Computed values

Calculations on Ir5GaAl4 (P4/mmm) with DFT-LDA yield a density of states within about 0.2 eV of the Fermi level of 0.361 states/eV per atom. Calculations on Ag5Sn (P-62m) (-1% biaxial strain in the (0001) plane) with HSE06 hybrid DFT yield a density of states within about 0.2 eV of the Fermi level of 0.273 states/eV per atom, an energy relative to the unstrained cell of 1.807 meV/atom and a mean in-plane stress, positive in tension of -1.728 GPa.